With CCSD(T)//ωB97X-D3(BJ), we obtain for the gas-phase dissociative electron attachment e⁻ + tBuCl → CH3CClCH3 + CH3⁻ (parent molecule: tert-butyl chloride) (remark: not checked against measurements) a thermodynamic energy threshold E_thr at 0 K of 3.67 eV.
Calculations on an In atom (with a share of the trapped electrons; neighbours O at 2.06, 2.27, 2.27 and 2.65 Å; nearest metal Ga at 2.91 Å; 3.59 Å from the defect) at interstitial H (charge -1; as a hydroxyl; nearest metals Ga at 2.4 Å, Zn at 2.7 Å, Ga at 2.8 Å, Zn at 2.8 Å and Zn at 3.0 Å) in amorphous In-Ga-Zn-O (In:Ga:Zn = 3:1:1) with LAK on r2SCAN geometries (remark: such values missed their lab check, which had only other elements; a learned potential made the glass; it may ionize in a larger cell; metals trap two of the electrons, and in HSE06 such forms are almost never as stable as charge +1; includes a lasting rearrangement of the glass) yield a quadrupole coupling constant C_Q of ¹¹⁵In of -408 MHz and a quadrupolar asymmetry parameter η_Q of 0.26.
Calculations on F-doped SnO₂ (P42/mnm, 2.08% of O sites substituted, 1.1×10²¹ cm⁻³) (periodically repeated neutral dopants, lattice constants fixed at the undoped r2SCAN values, no SOC) with TASK on r2SCAN geometries (remark: not checked against measurements) yield a number of free electrons donated by each dopant atom of 1.
Calculations on aqueous [In(HO2)3(H2O)3] (octahedral, singlet, ligand bound by 3 O, protonated at O ×3; ligand, in any protonation state: peroxide) with ωB97M-V/SMD//B3LYP-D4 with no outer waters yield a partial charge on In from IAO population analysis of 1.55 e, a mean intrinsic atomic orbital (IAO) charge per HO₂ ligand of -0.62 e, an average net charge per water ligand from IAO population analysis of 0.11 e and a net atomic charge of the most positive H from IAO population analysis of 0.432 e.